crystal	space group	case	functional	remark	result
VMo4Si3	-	(101) slab, thickness ≈ 11 Å, indices referred to the ordered cell, Nb substituted for the outermost Mo	HISS	-	calculated E_g 0.0 eV
BaAgIn6	P4/mmm	-	PBEsol+D3(BJ)	-	DOS near E_F (about ±0.4 eV) 0.337 states/eV per atom
Ti3Co2Au3	P-62m, No. 189	-	PET-OMat-S (machine-learned potential)	-	ΔH_f -0.4 eV per atom
Sn2ZrF8	C2/m, No. 12	2D sheet, 1-layer-thick film	HISS	-	calculated E_g 6.2 eV
Sc2Ir3Rh3B4	P2/m, No. 10	rhodium-site palladium (site 1 of 3), substituted fraction x = 1/6	GGA-PBEsol	-	DOS near E_F (about ±0.4 eV) 0.406 states/eV per atom
MgAg2Cu	-	(100) film, about 10 Å thick ({110} on the underlying tetragonal axes), with Cd for the outermost Ag	r²SCAN	-	workfunction 4.0 eV
GaAl5P3Sb3	Pmm2, No. 25	-	PET-MAD-S 1.6 (machine-learned potential)	-	VRH shear modulus G 36.52 GPa; Hill-averaged Young's modulus 91.78 GPa; Poisson's ratio (Voigt–Reuss–Hill average) 0.256; hardness (Vickers, empirical estimate) 5.515 GPa; longitudinal wave velocity of the polycrystalline aggregate 5.463 km/s; isotropic aggregate V_S 3.127 km/s
LiVTiSe4	Cm, No. 8	-	GGA-PBEsol	-	bulk modulus K 39 GPa
ordered Mg0.2Cd0.8Te (11-20)	R3m, No. 160	slab thickness = 9.2 Å	r²SCAN	-	VBM depth below vacuum 5.7 eV
ordered In0.6Al0.4Sb (100)	I-4m2, No. 119	slab thickness = 4.5 Å	GGA-PBEsol	-	CBM depth below vacuum 4.0 eV
SrZn2Al5	Immm, No. 71	-	r2SCAN+D4	-	DOS near E_F (about ±0.2 eV) 0.228 states/eV per atom
LiC6 (10-10)	P6/mmm, No. 191	slab thickness = 11.2 Å	LDA	doubtful: it includes the strain energy of another functional's geometry	γ_surf 4.2 J/m2
Sb2WO6	C2/m, No. 12	-	GGA-PBEsol	-	ΔH_f -1.7 eV per atom
RbFeGaF6	P312, No. 149	neutral oxygen at an interstitial site, 27 atoms per supercell	HSE	-	calculated widest band gap in the vicinity of the Fermi level 2.504 eV; calculated energy separation between the highest filled and lowest empty states 0.017 eV; total spin magnetic moment of the cell 14 μ_B; largest local magnetic moment (spin contribution) 4.005 μ_B
Si2C	I41/amd	(110) surface, 5.7 Å film	GGA-PBEsol	doubtful: the reference from which the result counts may be unsound	γ_surf 2.2 J/m2
YSc4 (110)	I4/mmm, No. 139	slab thickness = 4.7 Å	r²SCAN	-	γ_surf 1.1 J/m2
BaYCo4P4 (101)	P4/mmm, No. 123	slab thickness = 3.5 Å	PBEsol+SOC	doubtful	net magnetization 0.2 μ_B/atom
In6P2AsSb3	Pm	Te substituting for Sb (site 3 of 3), 1 in 6	HSE	-	calculated energy separation between the highest filled and lowest empty states 0.000 eV
K2PbSeTe	P21/m	(010) surface, 13.5 Å film	PBEsol+D3(BJ)	-	VBM depth below vacuum 4.0 eV
Sc3RhAl3Si2 (10-10)	P-62m, No. 189	slab thickness = 17.1 Å	HSE	-	workfunction 3.5 eV
Rb2MnHgCl6	R-3, No. 148	-	HSE12s	not the ground state	calculated E_g 2.2 eV
ordered Hf0.5Zr0.5S1.25Te0.75	Pm, No. 6	2D sheet, 3L	SCAN+rVV10	-	calculated E_g 0.0 eV
Hf5Pd3	P4/mmm, No. 123	palladium-site gold (site 1 of 2), substituted fraction x = 1/12	optB86b-vdW	doubtful: it includes the strain energy of another functional's geometry	ΔE_sub 0.3 eV
Cu2ZnGeS2Te2	Fmm2, No. 42	germanium-site aluminum, substituted fraction x = 1/4	r²SCAN	-	length of lattice vector a 7.785 Å; b lattice parameter 8.107 Å; c-axis lattice parameter 11.44 Å; ⟨d⟩ from the doped site to its 4 NNs 2.440 Å; lattice volume change on a per-atom basis -0.373 %